hybrid DFT (HSE06) run on K2PbSn2Se4 (C2/m), Sb substituting for Sn (SbSn), 1-in-12 replacement (remark: doubtful: it includes the strain energy of another functional's geometry) finished: substitution energy = 1.24 eV
hybrid DFT (HSE06) run on beta-MgMoO4 (C2/m), Ta substituting for Mo (TaMo) (site 2 of 2), 1-in-4 replacement finished: substitution energy = 0.07 eV